Crystal  Method  Density of states within about 0.4 eV of the Fermi level [states/eV per atom]
A15 AlV3  HSE06 hybrid DFT  1.133